| Formula | System | Functional | Remark | Activation barrier (from the adsorbed state) [eV] | Transition-state energy (relative to the separated reactants) [eV] |
|---|---|---|---|---|---|
| amorphous SiO₂ film surface with an areal OH density of 4.1/nm² | reaction O-H* + ZrCl4 → O-ZrCl3* + HCl, in-plane cell area 1.45 nm² | optB88-vdW//r2SCAN+rVV10 | r2SCAN+rVV10 missed its lab check on barriers; one patch of a glass that a learned potential made; the slab has a lower form | 0.60 | -0.68 |